DFT results

Within DFT (PBEsol), Ta4AuGa [I422] is found to have a computed E_gap of 0.00 eV.